Simulation summary

A full inhibitor layer of butanoic acid (bound by nPrCOOH + OH* → C4H7O2* + H2O) on amorphous Al2O3 with 7.2 OH per nm² (1.11 nm² cell, 4.5 molecules per nm²) was studied in ωB97M-V//r2SCAN+rVV10 (remark: r2SCAN+rVV10 missed its lab check on layers' densities and losses; one patch of a glass that a learned potential made; the slab has a lower form), where its average reaction energy per molecule equals -0.64 eV and its reaction energy of re-inserting the least stable molecule into the layer equals -0.71 eV.
A full inhibitor layer of butanethiol (bound by BuSH + NH2* → C4H9S* + NH3) on aminated monoclinic HfO2(001), with 3.8 bridging NH2 and 3.8 bridging OH per nm² (1.06 nm² cell, 3.8 molecules per nm²) was studied in ωB97M-V//r2SCAN+rVV10 (remark: r2SCAN+rVV10 missed its lab check on layers' densities and losses; the slab has a lower form), where its average reaction energy per molecule equals -0.43 eV and its reaction energy of re-inserting the least stable molecule into the layer equals -0.57 eV.
A full inhibitor layer of (dimethylamino)dimethyl(octyl)silane (bound by SiMe2(nOct)(NMe2) + H* → SiC10H23* + C2H7N) on amorphous SiO$_{2}$ with 4.1 OH per 100 Å² of surface (1.45 nm² supercell, coverage of 2.8 molecules/nm²) was studied in ωB97M-V//r2SCAN+rVV10 (remark: r2SCAN+rVV10 missed its lab check on layers' densities and losses; one patch of a glass that a learned potential made; the slab has a lower form), where its average reaction energy per molecule equals -1.33 eV and its reaction energy of re-inserting the least stable molecule into the layer equals -1.48 eV.
Within RPBE//r2SCAN+rVV10, a full inhibitor layer of N,N-dimethylaniline (bound by PhNMe2 → C8H10N* + ½ H2) on bare Mo(110) (1.54 nm² cell, 2.0 molecules per nm²) (remark: r2SCAN+rVV10 missed its lab check on layers' densities and losses) is found to have an average reaction energy per molecule of -0.28 eV and a reaction energy of re-inserting the least stable molecule into the layer of 0.35 eV.
A full inhibitor layer of butanal (bound by butanal → C4H7O* + H*) on bare TiSi$_{2}$ (C54) (001) (1.57 nm² supercell, coverage of 3.8 molecules/nm²) was studied in rev-vdW-DF2//r2SCAN+rVV10 (remark: r2SCAN+rVV10 missed its lab check on layers' densities and losses; the slab has a lower form), where its average reaction energy per molecule equals -1.53 eV and its reaction energy of re-inserting the least stable molecule into the layer equals -0.96 eV.
A full inhibitor layer of aniline (bound by aniline → C6H6N* + ½ H2) on clean Cu(111) surface (1.48 nm² supercell, coverage of 5.4 molecules/nm²) was studied in rev-vdW-DF2//r2SCAN+rVV10 (remark: r2SCAN+rVV10 missed its lab check on layers' densities and losses; the full layer is unfavourable at 200 °C and 100 Pa), where its average reaction energy per molecule equals -0.05 eV and its reaction energy of re-inserting the least stable molecule into the layer equals 0.28 eV.
A full inhibitor layer of (3-aminopropyl)triethoxysilane (bound by APTES → SiC7H18NO2* + C2H5O*) on clean W(110) surface (1.48 nm² supercell, coverage of 1.3 molecules/nm²) was studied in RPBE//r2SCAN+rVV10 (remark: r2SCAN+rVV10 missed its lab check on layers' densities and losses), where its average reaction energy per molecule equals 0.15 eV and its reaction energy of re-inserting the least stable molecule into the layer equals 1.11 eV.
A full inhibitor layer of (dimethylamino)trimethylsilane (bound by SiMe3(NMe2) + H* → SiC3H9* + C2H7N) on wurtzite CoO(0001) with 5.7 bridging OH per nm² (a model of cobalt's native oxide) (1.40 nm² cell, 2.8 molecules per nm²) was studied in r2SCAN+rVV10 (remark: this method missed its lab check on layers' densities and losses; this layer may not form), where its average reaction energy per molecule equals -1.06 eV and its reaction energy of re-inserting the least stable molecule into the layer equals -1.24 eV.